Relaxed structures from a DFT study of these cases:
- tetrakis(tert-butoxo)hafnium adsorbed on a full inhibitor layer of butanethiol (bound by BuSH → C4H9S* + ½ H2; 6.1 per nm²) on bare W(110)
- the reaction Hf(OtBu)4 → C16H35HfO4* + H* (by C-H scission; Hf(OtBu)4 = tetrakis(tert-butoxo)hafnium) at a full inhibitor layer of butanethiol (bound by BuSH → C4H9S* + ½ H2; 6.1 per nm²) on bare W(110)
- the reaction [C4H9S]* + Hf(OtBu)4 → OtBu* + [C4H9S]Hf(OtBu)3 (Hf(OtBu)4 = tetrakis(tert-butoxo)hafnium) at a full inhibitor layer of butanethiol (bound by BuSH → C4H9S* + ½ H2; 6.1 per nm²) on bare W(110)
- the reaction Hf(OtBu)4 → Hf(OtBu)3* + OtBu* (Hf(OtBu)4 = tetrakis(tert-butoxo)hafnium) at a full inhibitor layer of butanethiol (bound by BuSH → C4H9S* + ½ H2; 6.1 per nm²) on bare W(110)
- tetrakis(tert-butoxo)hafnium adsorbed on a full inhibitor layer of butanethiol (bound by BuSH → C4H9S* + ½ H2; 6.1 per nm²), less one molecule per cell, on bare W(110)
- the reaction Hf(OtBu)4 → C16H35HfO4* + H* (by C-H scission; Hf(OtBu)4 = tetrakis(tert-butoxo)hafnium) at a full inhibitor layer of butanethiol (bound by BuSH → C4H9S* + ½ H2; 6.1 per nm²), less one molecule per cell, on bare W(110)
- the reaction Hf(OtBu)4 → Hf(OtBu)3* + OtBu* (Hf(OtBu)4 = tetrakis(tert-butoxo)hafnium) at a full inhibitor layer of butanethiol (bound by BuSH → C4H9S* + ½ H2; 6.1 per nm²), less one molecule per cell, on bare W(110)
- the reaction [C4H9S]* + Hf(OtBu)4 → OtBu* + [C4H9S]Hf(OtBu)3 (Hf(OtBu)4 = tetrakis(tert-butoxo)hafnium) at a full inhibitor layer of butanethiol (bound by BuSH → C4H9S* + ½ H2; 6.1 per nm²), less one molecule per cell, on bare W(110)

They can include metastable forms and reference structures, such as a clean host or a free molecule. Learned potentials proposed many of the starting structures, and made any amorphous part.

A slab (C32H72S8W84), relaxed in r2SCAN+rVV10 with the first 42 atoms held:
196
Lattice="12.9382 0 0 -5.9863 11.47 0 0 0 27.5" pbc="T T F"
W 3.862 0.273 6
W 11.586 0.819 6
W 6.373 1.365 6
W 1.159 1.912 6
W 8.883 2.458 6
W 3.669 3.004 6
W -1.545 3.55 6
W 6.179 4.096 6
W 0.965 4.643 6
W 8.69 5.189 6
W 3.476 5.735 6
W -1.738 6.281 6
W 5.986 6.827 6
W 0.772 7.374 6
W 8.497 7.92 6
W 3.283 8.466 6
W -1.931 9.012 6
W 5.793 9.558 6
W 0.579 10.104 6
W -4.635 10.651 6
W 3.09 11.197 6
W 0 0 8.235
W 7.724 0.546 8.235
W 2.51 1.092 8.235
W 10.235 1.639 8.235
W 5.021 2.185 8.235
W -0.193 2.731 8.235
W 7.531 3.277 8.235
W 2.317 3.823 8.235
W 10.042 4.37 8.235
W 4.828 4.916 8.235
W -0.386 5.462 8.235
W 7.338 6.008 8.235
W 2.124 6.554 8.235
W -3.09 7.101 8.235
W 4.635 7.647 8.235
W -0.579 8.193 8.235
W 7.145 8.739 8.235
W 1.931 9.285 8.235
W -3.283 9.832 8.235
W 4.441 10.378 8.235
W -0.772 10.924 8.235
W 3.856 0.27 10.451
W 11.575 0.816 10.469
W 6.376 1.355 10.46
W 1.163 1.915 10.476
W 8.88 2.466 10.469
W 3.671 3.01 10.475
W -1.54 3.561 10.48
W 6.17 4.097 10.465
W 0.958 4.633 10.476
W 8.69 5.183 10.461
W 3.466 5.738 10.49
W -1.742 6.285 10.474
W 5.982 6.829 10.47
W 0.767 7.36 10.488
W 8.487 7.916 10.46
W 3.272 8.475 10.464
W -1.928 9.003 10.457
W 5.79 9.554 10.478
W 0.582 10.102 10.465
W -4.641 10.65 10.472
W 3.099 11.206 10.479
W 7.722 0.552 12.639
W 2.536 1.085 12.612
W 5.015 2.164 12.642
W -0.196 2.702 12.616
W 10.032 4.353 12.648
W 4.822 4.919 12.646
W 7.325 6.002 12.647
W 2.147 6.584 12.611
W -0.554 8.19 12.646
W 7.159 8.732 12.621
W -3.269 9.805 12.644
W 10.262 1.606 12.704
W 7.537 3.262 12.664
W 2.323 3.811 12.735
W -3.1 7.088 12.657
W 4.625 7.642 12.693
W 1.934 9.271 12.65
W 4.452 10.35 12.666
W -0.766 10.899 12.652
W -5.954 11.45 12.676
W -0.393 5.452 12.76
S 4.119 3.483 14.519
S -1.543 6.94 14.539
S 6.311 7.301 14.483
S -4.249 11.131 14.482
S 8.985 3.359 14.647
S 0.463 3.994 14.556
S 0.691 10.886 14.576
S 10.923 0.247 14.656
H 5.695 1.317 15.677
H -1.611 9.027 15.741
H 3.471 0.642 15.839
H 8.008 5.25 15.825
H 4.755 5.436 15.831
H 8.075 8.236 15.813
H 6.649 9.299 15.822
H 2.948 10.873 15.765
H 1.984 1.612 15.902
C 6.989 8.267 15.943
C 2.386 0.599 15.972
C 6.493 0.638 15.988
H 7.422 1.207 16.039
H -0.462 2.289 16.019
H -1.445 3.762 15.981
H 5.93 4.103 15.971
C 4.868 4.363 15.999
C 8.853 4.593 16.046
H 9.764 5.196 16.038
C -1.171 8.058 15.997
H -0.084 8.163 16.038
C -0.428 3.379 16.088
C 3.805 11.45 16.108
H 9.469 0.992 16.371
H 4.638 9.718 17.062
H 3.125 4.217 17.221
H 0.503 4.953 17.205
H -2.837 7.36 17.157
H -3.663 10.316 17.202
H -0.801 10.953 17.239
C -4.009 11.356 17.245
H 4.167 2.808 17.3
H 7.769 3.228 17.3
C 8.694 3.817 17.34
C 0.27 3.89 17.334
C 4.172 3.904 17.262
H 6.811 6.592 17.267
C -1.749 7.46 17.265
H 5.456 7.698 17.342
C 6.548 7.654 17.258
C 4.505 10.783 17.275
H -5.103 11.31 17.3
C 0.209 11.377 17.281
H 9.509 3.088 17.426
H 1.23 3.375 17.439
H -1.361 6.443 17.398
H 0.886 10.52 17.378
H 5.508 11.206 17.404
H 11.367 1.851 18.119
H 8.276 8.379 18.313
H 3.622 0.606 18.425
H 5.655 1.651 18.429
C 7.188 8.366 18.449
H -1.861 9.289 18.389
H 6.875 9.414 18.439
H 2.719 10.52 18.438
C 2.531 0.554 18.5
C 6.344 0.802 18.508
H 7.35 1.233 18.506
H 2.189 1.593 18.543
H -1.465 4.288 18.544
C 4.817 4.457 18.529
H 7.841 5.396 18.51
H 4.806 5.551 18.493
C -1.428 8.289 18.504
C -0.546 3.696 18.612
H 5.872 4.163 18.554
C 8.68 4.701 18.58
H 9.582 5.322 18.595
H -0.344 8.438 18.568
C 3.711 10.964 18.566
H 9.531 0.565 18.731
H -0.005 1.614 18.886
C -0.9 2.241 18.885
H 0.022 4.105 19.455
H 4.481 9.276 19.678
C 6.112 0.061 19.818
C 4.116 3.974 19.793
H 3.06 4.256 19.785
H -3.025 7.53 19.768
C -1.939 7.653 19.79
C 6.851 7.744 19.799
H -3.487 10.263 19.771
C 4.383 10.357 19.786
C -3.849 11.294 19.778
H 11.546 2.118 19.852
H 4.164 2.884 19.876
H 7.65 3.32 19.9
C 8.576 3.902 19.872
H -1.499 6.662 19.938
H 7.316 6.764 19.92
H 5.774 7.607 19.918
H 0.837 10.709 19.929
H 5.387 10.767 19.929
H -0.879 11.101 19.861
H -4.936 11.255 19.891
H 9.408 3.199 19.963
H 7.196 8.378 20.62
H 2.547 0.318 20.662
H 6.229 0.723 20.679
H 4.57 4.398 20.69
H -1.689 8.262 20.662
H 3.811 10.551 20.696
H 8.589 4.551 20.751
